Within r²SCAN+rVV10, a surface Ru atom (bonded to H and 9 Ru; level with the adsorbate-free surface's top heavy atom; one of 2 alike) beside the adsorbed product of the step OMe* → H2C=O* + H* (earlier: OMe is adsorbed alone) on bare Ru(0001) (coverage 0.99 per nm²) (remark: the product may have lower forms) is found to have a Ru–H bond length of 1.92 Å, a d_min(Ru–Ru) of 2.57 Å and a d_max(Ru–Ru) of 2.74 Å.
A surface Ru atom (bonded to H, 6 Al and 4 Ru, and to C of the adsorbate; 0.2 Å above the adsorbate-free surface's top heavy atom; one of 2 alike) beside reacted CoCp2 (split into C10H8Co (on Ru) and 2 × H (on Ru)) on bare RuAl(110) (coverage 1.00 per nm²) was studied in r²SCAN+rVV10 (remark: other products may be lower), where its Ru–H bond length equals 1.82 Å, its smallest bonded Ru–Al distance equals 2.60 Å, its longest Ru–Al bond equals 2.75 Å, its d_min(Ru–Ru) equals 2.96 Å, its d_max(Ru–Ru) equals 3.10 Å and its r(Ru_surf–C_ads) equals 2.09 Å.